First-principles data

NaHgUBr6 (space group P-31c) by r²SCAN+rVV10 → largest spin moment within a sphere 1.49 μB
Bi3CaO14Ru4 (space group C2, no. 5) by r2SCAN meta-GGA → shear modulus 88.0 GPa, Young's modulus 221 GPa, Poisson ratio 0.25, density 7.90 g/cm³, hydrostatic bulk modulus 150 GPa, universal anisotropy index 0.05
NdO6Sr2Ta (space group P2_1/c, no. 14) by r²SCAN shifted to the HSE06 gap (remark: 4f levels left out) → onset of direct absorption at 1 per μm 5.59 eV, calculated onset above band gap 0.30 eV, onset of direct absorption at 10 per μm 5.77 eV, direct absorption at 589 nm 0.00 per μm, efficiency of an ideal solar cell 0.5 μm thick by direct absorption 0.0 %
InTaF6 (space group P1) by r2SCAN meta-GGA → mean Bader charge (In) 1.00 e, mean Bader charge (Ta) 3.28 e, mean Bader charge (F) -0.71 e
Ti3CoRh2 (space group P4/mmm) by r²SCAN+SOC → orbital moments (spins along c, Co) 0.044 μB, orbital moments (spins along c, Rh) 0.001 μB, orbital moments (spins along a, Co) 0.043 μB, orbital moments (spins along a, Rh) 0.004 μB
Tl2BaNb2O7 (space group C2/m) by r²SCAN+rVV10 shifted to the HSE06 gap → onset of direct absorption at 1 per μm 4.06 eV, calculated onset above band gap 1.45 eV, onset of direct absorption at 10 per μm 4.40 eV, direct absorption at 589 nm 0.00 per μm, efficiency of an ideal solar cell 0.5 μm thick by direct absorption 0.1 %
Ga4HfRu5 (space group P4/mmm, no. 123) by r2SCAN meta-GGA → electrons per atom (filled shells, Hf 5d) 2.8, band centre from the Fermi level (filled shells, Hf 5d) -2.77 eV, electrons per atom (filled shells, Ru 4d) 7.5, band centre from the Fermi level (filled shells, Ru 4d) -2.10 eV, electrons per atom (filled shells, Ga 4s) 1.0, band centre from the Fermi level (filled shells, Ga 4s) -7.36 eV
Hf2MgZr6 (space group P-6m2, no. 187) by r2SCAN meta-GGA → calculated band gap with spin-orbit coupling 0.00 eV
Cl6CsHgNb (space group P312, no. 149) by r²SCAN+rVV10 → volume 35 Å³ per atom
As2CaCs3O8 (space group C2/m, no. 12) by HSE06 hybrid DFT → calculated least direct gap 1.51 eV
F3Rb2Tl (space group C2/m, no. 12) by r²SCAN+SOC → valence spin splitting 0.00 meV, valence spin splitting coefficient α 0.00 eV Å, conduction spin splitting 0.00 meV, conduction spin splitting coefficient α 0.00 eV Å
Br4Cs2F2W (space group C2/m, no. 12) by r²SCAN+U+rVV10 → energy above hull 27 meV/atom, density 5.00 g/cm³
full-Heusler Mn2SiV by r2SCAN meta-GGA → magnetisation 0.26 T, spin polarisation at Fermi level -100 %
Cl6LiNaPb2 (space group R3, no. 146) by r²SCAN+rVV10 → calculated band gap 4.3 eV
Cl6LiRbRu (space group P312, no. 149) by r²SCAN+rVV10 → electron density of states mass 11 m_e, effective density of conduction states at 300 K 8.8e+20 per cm³, distance to the next conduction band of its spin 0.03 eV, distance to the conduction bottom of the other spin 1.47 eV, hole mass 7.0 m_e, hole density of states mass 4.9 m_e
Ag6F12Sc (space group R-3, no. 148) by r2SCAN meta-GGA → resistivity times mean free path along worst axis 194 ×10⁻¹⁶ Ω m², spin polarisation of current -100 %